compound & method & remark & result \\
\hline
film of fcc Pt(100) on β-SiB3(100) & r²SCAN+rVV10 & this method failed a lab check: work of separation & work of separation 4.82 J/m² \\
film of cubic Mg3NF3(100) on tetragonal AgGaS2(101) & r²SCAN+rVV10 & - & work of separation 0.657 J/m²; shortest distance across 1.95 Å; interface dipole -1.36 eV \\
film of monoclinic ZrS3(001) on cubic GeTe(110) & r²SCAN+rVV10 & - & work of separation 0.283 J/m²; shortest distance across 3.53 Å; interface dipole 0.121 eV \\
film of L12 ThRh3(100) on cubic CrN(100) & r²SCAN+rVV10 & this method failed a lab check: work of separation & work of separation 3.53 J/m² \\